Simulation summary

At the HSE06 (partly with r²SCAN force constants) + T-matrix and Boltzmann transport level, $\mathrm{Na_{Si}}$ in zinc-blende SiC (neutral defect with 3 unpaired electrons, concentration 1 × 10²⁰ cm⁻³) (remark: the same calculation in r2SCAN missed its lab check; leaves out scattering by the defect's spin or reorientation; may not be converged in the phonon mesh; the change in the bonds probably reaches beyond the atoms calculated; from a small supercell, whose images affect the defect strongly) shows a lattice thermal conductivity κ$_{L}$ at 200 K of 316 W/m-K, a lattice thermal conductivity κ$_{L}$ at 400 K of 177 W/m-K and a lattice thermal conductivity κ$_{L}$ at 600 K of 128 W/m-K.